1. SiAlON glass (22 at.% Si, 19.5 at.% Al, 29.3 at.% O and 29.3 at.% N): r²SCAN (remark: a learned potential made the glass) static dielectric constant ε0 8.204
2. Ge-Se-Te glass (40 at.% Se and 13 at.% Te, balance Ge): r²SCAN (remark: a learned potential made the glass) static dielectric constant ε0 23.054
3. HZO glass (Zr:Hf = 62:38): r²SCAN (remark: a learned potential made the glass) static dielectric constant ε0 21.655
4. tantalum lanthanum hafnium oxide glass (Ta0.64La0.22Hf0.14O2.21): r²SCAN (remark: a learned potential made the glass) static dielectric constant ε0 20.250
5. Se-Te-Ge glass (37 at.% Te and 13 at.% Ge, balance Se): r²SCAN+rVV10 (remark: a learned potential made the glass) static dielectric constant ε0 20.8
6. aluminum silicon lanthanum oxide glass (Al0.54Si0.36La0.1O1.68): r²SCAN (remark: a learned potential made the glass) static dielectric constant ε0 8.061
7. Ta-Hf-O glass (cation ratio Ta:Hf = 76:24): r²SCAN (remark: a learned potential made the glass) static dielectric constant ε0 18.527
8. SiSrON glass (30 at.% Si, 13.5 at.% Sr, 22.6 at.% O and 33.9 at.% N): r²SCAN (remark: a learned potential made the glass) static dielectric constant ε0 10.120
9. Al-Y-Sc-La-O glass (cation ratio Al:Y:Sc:La = 50:28:13:9): r²SCAN (remark: a learned potential made the glass) static dielectric constant ε0 14.153
10. yttrium aluminum hafnium tantalum oxide glass (Y0.4Al0.3Hf0.17Ta0.13O1.715): r²SCAN (remark: a learned potential made the glass) static dielectric constant ε0 18.411
11. Hf-Sr-O glass (cation ratio Hf:Sr = 79:21): r²SCAN (remark: a learned potential made the glass) static dielectric constant ε0 17.841
12. Hf-Ti-O glass (cation ratio Hf:Ti = 53:47): r²SCAN (remark: a learned potential made the glass) static dielectric constant ε0 23.222
13. amorphous Si63Ge37 oxide: r²SCAN (remark: a learned potential made the glass) static dielectric constant ε0 4.458
14. zirconium tantalum yttrium oxide glass (Zr0.53Ta0.35Y0.12O2.115): r²SCAN (remark: a learned potential made the glass) static dielectric constant ε0 19.935
15. amorphous Si69Mg23B8 oxynitride with 5% N: r²SCAN (remark: a learned potential made the glass) static dielectric constant ε0 5.425
16. tantalum tungsten niobium oxide glass (Ta0.44W0.33Nb0.23O2.665): r²SCAN (remark: a learned potential made the glass) static dielectric constant ε0 16.892
17. amorphous Al56B44 oxynitride with 39% N: r²SCAN (remark: a learned potential made the glass) static dielectric constant ε0 7.363
18. amorphous Zn61In33W6 oxide: r²SCAN (remark: a learned potential made the glass) static dielectric constant ε0 13.638
19. indium aluminum silicon tin oxide glass (In0.38Al0.23Si0.2Sn0.19O1.695): r²SCAN (remark: a learned potential made the glass) static dielectric constant ε0 12.075
20. ITO glass (Sn:In = 60:40): r²SCAN (remark: a learned potential made the glass) static dielectric constant ε0 14.821
21. amorphous Sb29Ge26Te40Se5: r²SCAN (remark: a learned potential made the glass) static dielectric constant ε0 34.563
22. Si-Ge-O glass (cation ratio Si:Ge = 65:35): r²SCAN (remark: a learned potential made the glass) static dielectric constant ε0 4.363
23. As-Se-Ge glass (37 at.% Se and 24 at.% Ge, balance As): r²SCAN (remark: a learned potential made the glass) static dielectric constant ε0 12.878
24. amorphous Al70Si30 oxide: r²SCAN (remark: a learned potential made the glass) static dielectric constant ε0 9.237
25. niobium germanium tantalum oxide glass (Nb0.64Ge0.28Ta0.08O2.36): r²SCAN (remark: a learned potential made the glass) static dielectric constant ε0 16.763
26. amorphous Sn44Ga29Si27 oxide: r²SCAN (remark: a learned potential made the glass) static dielectric constant ε0 10.341
27. a-(SiO₂)₀.₆₉₃(Al₂O₃)₀.₃₀₇: r²SCAN (remark: a learned potential made the glass) static dielectric constant ε0 5.474
28. niobium tantalum lanthanum oxide glass (Nb0.51Ta0.37La0.12O2.38): r²SCAN (remark: a learned potential made the glass) static dielectric constant ε0 23.037
29. amorphous Ta68Y17Hf15 oxide: r²SCAN (remark: a learned potential made the glass) static dielectric constant ε0 17.993
30. a-(SiO₂)₀.₆₇₈(Al₂O₃)₀.₀₉₉(GeO₂)₀.₁₅₂(Y₂O₃)₀.₀₇: r²SCAN (remark: a learned potential made the glass) static dielectric constant ε0 5.846
31. zinc zirconium indium oxide glass (Zn0.7Zr0.22In0.08O1.26): r²SCAN (remark: a learned potential made the glass) static dielectric constant ε0 16.189
32. lanthanum niobium titanium oxide glass (La0.34Nb0.33Ti0.33O1.995): r²SCAN (remark: a learned potential made the glass) static dielectric constant ε0 24.991